Calculated properties

## Al3GaInO8 (Cm)
DFT-PBEsol results
remark: doubtful: the cell and its end members may not have kept one structure
energy of mixing ΔE$_{mix}$ (reference states: Ga$_{2}$Al$_{3}$O$_{8}$ and In$_{2}$Al$_{3}$O$_{8}$, both in space group C2/m): 45.50 meV/atom